First-principles data

Crystal	Space group	experimental value	Theory	Static dielectric constant
SiO2	I-43m	SiO2 (phase not stated): static permittivity = 3.9	DFT-r2SCAN	3.1
Ca2Bi10O17	No. 1	-	r2SCAN and r2SCAN+rVV10	34.5
C10H16CdN2O4S4	No. 2	-	r2SCAN and r2SCAN+rVV10	4.4
MnRe2O8	No. 12	-	r2SCAN+U+rVV10 and HSE06	5.8
Ni(N2H5)2(SO4)2	No. 2	-	r2SCAN+U+rVV10 and HSE06	6.1
Y2Te2S	No. 72	-	r2SCAN and r2SCAN+rVV10	19.8
MgCdSn2As4	I-4	-	r2SCAN and r2SCAN+rVV10	13.9
γ-Cu2V2O7	-	-	r2SCAN and HSE06	10.2
BiCo2F9	No. 5	-	r2SCAN+U and HSE06	10.2
Au2SnS3	Cmc21	-	r2SCAN and r2SCAN+rVV10	8.4
BaCu2O3	No. 65	-	PBEsol+U	14.8
Li2CoGeS4	No. 7	-	r2SCAN and HSE06	6.9
La2Zn2O5	No. 62	-	DFT-r2SCAN	24.4
Ba3SiO5	No. 215	-	DFT-r2SCAN	14.8
MgZn2CrN4	Pmn21	-	DFT-r2SCAN	15.2
Cu6Zn3As4S12	No. 146	-	DFT-r2SCAN	12.2